GaInTe2 in R-3m, (11-20) face, 8.5-Å-thick slab by BLYP => DOS within ~0.2 eV of E_F 0.386 states/eV per atom
NbNiAl2 in I-4m2, Ga substituting for Al (site 2 of 2), 1 in 18 by r²SCAN => DOS within ~0.4 eV of E_F 0.771 states/eV per atom
Hf2ZrCN2 in Imm2, (010) surface, 9.1 Å film by GGA-PBE (remark: doubtful: it includes the strain energy of another functional's geometry) => γ_surf 1.5 J/m^2
ScAlO3 (scandium aluminate) in R3m, (11-20) face, 9.6-Å-thick slab by GGA-PBEsol => calculated direct band gap 3.921 eV